Calculations on the (010) surface of orthorhombic ZnGeN2 in Pna21 (16.0 Å film) with DFT (PBEsol) yield a conduction band minimum below the vacuum level of 4.4 eV.
With HSE06@PBE, we obtain for AlGaInO6Y in R3 a calculated bandgap energy of 4.7 eV.
Calculations on a V_O[0] center (next to 4 Mg and 2 Zn) in Mg5O7Zn2 in C2/m (42-atom host supercell, chemical potentials taken from the elemental phases) with SevenNet-0 (machine-learned potential) yield a defect formation energy of 5.9 eV.
With DFT (PBE), we obtain for Ti3Co3SiGe2 in P-6 an atomic volume of 14 Å^3/atom.
Calculations on a Co2Fe3Pt(1 1 0) slab in P4/mmm (d_slab = 5.9 Å) with r2SCAN meta-GGA yield a vacuum work function of 4.9 eV.
With PBE+D3(BJ), we obtain for HfS8Ti2Zr in P2/m a theoretical density of 4.327 g/cc, an average nearest-neighbour interatomic distance of 2.451 Å, an a-axis lattice constant of 6.060 Å, a b of 3.500 Å, a c-axis lattice parameter of 11.25 Å and an interaxial angle β in the conventional cell of 90.19 degrees.
With PET-OMat-S (machine-learned potential), we obtain for the (11-20) surface of CuCrSe2 in R3m (5.5 Å film) a surface energy γ of 0.5 J/m^2.
Calculations on the (111) surface of Au in Fm-3m (12.0 Å film) with DFT (PBE) yield an average nearest-neighbour interatomic distance of 2.951 Å, a film thickness measured between the outermost atomic centers of 9.708 Å and a separation of the closest pair of atoms of 2.951 Å.